Calculated properties

cubic AlNi (Pm$\bar{3}$m, No. 221), chromium diffusion via vacancies, substitutional on the Al site, paired with V_Al by RPBE on r²SCAN geometries (remark: not checked against measurements; in the lowest pair an atom of Ni has filled the Al vacancy and left its own site empty) → solute-vacancy binding energy (positive if they attract) 0.06 eV
hexagonal B$_2$Ti (P6/mmm, No. 191), AlB$_2$ prototype, [10$\bar{1}$0] tensile loading, all other stresses zero by r2SCAN (remark: this method missed its lab check) → ideal tensile strength (first peak of the true stress) 54.0 GPa, ratio of the ideal strength to the Young's modulus 0.083